DFT results

the reaction MoH2Cp2* → MoHCp2* + H* on Mo(110) precovered with 11.4 O per nm² (simulation cell of 1.75 nm² in the surface plane) was studied in rev-vdW-DF2 (remark: the layer has a lower arrangement that the search missed; the barrier may be far too high, as the path may not begin at the reactant's lowest pose; the layer rearranges into a higher form than its reference, and a lower one may exist; a lower path, on which other bonds change too, may exist), where its Mo-H distance in the transition state (breaking bond) equals 2.49 Å, its magnitude of the transition state's imaginary frequency (rigid slab) equals 400 cm-1, its net Bader charge on the adsorbate in the transition state equals -0.46 e and its zero-point correction to the forward barrier equals -0.06 eV.